DFT results

cubic gallium antimonide (110)/orthorhombic Rb2PtS2(001) / r2SCAN+rVV10 / interface separation energy 0.291 J m-2 / shortest nearest-neighbor distance across the interface 3.62 Å / interface dipole potential 2.13 eV
Fd-3m Si(110) on Cmce BaSiN2(010) / r2SCAN+rVV10 / interface separation energy 0.523 J m-2 / shortest nearest-neighbor distance across the interface 3.59 Å / interface dipole potential 3.18 eV